HSE gives titanium nitride (TiN) a TO phonon wavenumber at the Brillouin zone centre of 550 cm^-1.
PET-MAD, harmonic, on a structure that the potential relaxed and DFT didn't gives indium antimonide (InSb) a TO phonon wavenumber at the Brillouin zone centre of 175 cm^-1. As measured, it has a zone-centre TO phonon of 179 cm⁻¹ (cubic).
r²SCAN gives alpha′-Ga2S3 in Cc (remark: the highest polar mode's) a TO phonon wavenumber at the Brillouin zone centre of 404 cm^-1. Experiment gives Ga2S3 (γ, F-43m) a zone-centre TO phonon of 9.45 THz (298 K, infrared reflectivity).
revTPSS predicts that rock-salt BaO in Fm-3m has a TO phonon wavenumber at the Brillouin zone centre of 91.4 cm^-1. In the lab, it shows a zone-centre TO phonon of 146 cm⁻¹.
r2SCAN+D3 predicts that K2NiF4-type Sr2TiO4 (remark: the highest polar mode's) has a TO phonon wavenumber at the Brillouin zone centre of 557 cm^-1.
r2SCAN+D3 gives monoclinic LaVO4 (remark: the highest polar mode's) a TO phonon wavenumber at the Brillouin zone centre of 889 cm^-1.
LAK gives diamond cubic Sn a TO phonon wavenumber at the Brillouin zone centre of 176 cm^-1 and a zone-center LO phonon frequency of 176 cm^-1. Experiment gives it a zone-centre TO phonon of 202 cm⁻¹ (diamond, zone-centre optical mode, TO and LO degenerate) and a zone-centre LO phonon of 6 THz, or 200 cm⁻¹ (α (diamond type)).
PBE+D3 predicts that tetragonal Na3SbS4 in P-421c (remark: the highest polar mode's) has a TO phonon wavenumber at the Brillouin zone centre of 381 cm^-1.